We ran r2SCAN on a neutral vacancy on the Al sublattice in W₂AlB₂ in I4̄m2 and found that its change of the net moment by a vacancy is 0.00 μB.

We ran r2SCAN on a neutral vacancy on the N sublattice in Si₁₅O₈N₁₄ in Cmc2₁ and found that its change of the net moment by a vacancy is 1 μB.

When a neutral Zn vacancy in Zn5P2Se2 in P-4m2 is calculated with r2SCAN+rVV10, the change of the net moment by a vacancy is 0.00 μB.

When a neutral O vacancy in Pb3BiRu4O14 in C2 is calculated with r2SCAN, the change of the net moment by a vacancy is 0.35 μB.

When a neutral vacancy on the N sublattice in Li₃₂ScHf₁₅N₃₁ in Cm is calculated with r2SCAN, the change of the net moment by a vacancy is 1 μB.

We ran r2SCAN on a neutral vacancy on the Sb sublattice in La₂AuSb₄ in P4̄m2 and found that its change of the net moment by a vacancy is 0.00 μB.

We ran r2SCAN on a neutral vacancy on the Fe sublattice in Ti₂FeRh in Fm3̄m and found that its change of the net moment by a vacancy is -1.74 μB.

We ran r2SCAN on a neutral Ga vacancy in Hf3AuGa in Pmn21 and found that its change of the net moment by a vacancy is 0.00 μB.

We ran r2SCAN+rVV10 on a neutral vacancy on the Se sublattice in AgZnGaSe₃ in Cm and found that its change of the net moment by a vacancy is 0.00 μB.

We ran r2SCAN on a neutral vacancy on the Al sublattice in Lu₃Al₃V₂O₁₂ in Ia3̄d and found that its change of the net moment by a vacancy is -3 μB.

When a neutral vacancy on the N sublattice in LiScZr₂N₄ in R3̄m is calculated with r2SCAN, the change of the net moment by a vacancy is 0.00 μB.

We ran r2SCAN+rVV10 on a neutral vacancy on the Cl sublattice in TlSr₂Cl₅ in P2₁/c and found that its change of the net moment by a vacancy is 1 μB.

We ran r2SCAN on a neutral vacancy on the Pt sublattice in YPt₅Al in P4/mmm and found that its change of the net moment by a vacancy is 0.00 μB.

When a neutral O vacancy in Cd3SiO5 in P4/nmm is calculated with r2SCAN, the change of the net moment by a vacancy is 0.00 μB.

We ran r2SCAN+rVV10 on a neutral Te vacancy in K4HgCdTe2 in R-3m and found that its change of the net moment by a vacancy is 0.00 μB.

When a neutral vacancy on the Pt sublattice in ordered Ta₂.₅Nb₀.₅Ir₂PtAl₂Sb in Amm2 is calculated with r2SCAN, the change of the net moment by a vacancy is 0.00 μB.